DFT results

amorphous InGaZnO4 of low density (5.24 g/cm³), O atom (neighbours Ga at 1.83 Å (which has 4 O), In at 1.99 Å (4 O), Zn at 2.04 Å (4 O); 2.85 Å from the defect) at an O vacancy (charge 0; the missing O was bonded to 2 In and 1 Zn; nearest metals In at 1.8 Å, Zn at 2.1 Å, In at 2.5 Å, Ga at 3.1 Å and Ga at 3.6 Å) by r2SCAN ΔSCF (remark: not checked against measurements; a learned potential made the glass) -> O 1s core-level binding energy shift relative to the O average in the defect-free film -0.12 eV
amorphous SiO₂ surface at a coverage of 4.1 OH per nm², O atom (in C3H6O; bonded to C, and to Si of the surface; accepting an H bond from O) of reacted acetone (inserted into a surface Si-O bond), adsorbed at a surface density of 0.69 × 10¹⁴ per cm² by r2SCAN ΔSCF on r2SCAN+rVV10 geometries (remark: not checked against measurements; one small patch, and a learned potential made the glass; the surface is metastable, as it has a lower form; other products may be lower) -> core-level O 1s binding-energy shift (relative to O bonded to C in gaseous acetone) 0.63 eV, initial-state part of the O 1s shift (relative to O bonded to C in gaseous acetone) 1.74 eV, final-state (screening) part of the O 1s shift (relative to O bonded to C in gaseous acetone) -1.11 eV